DFT results

According to r2SCAN meta-GGA, tetragonal Hf₄PdZr in P4/mmm, no. 123 has a width of the hyperbolic frequency range of 0.00 eV and an average interband ε₂ between 800 and 2500 nm of 46.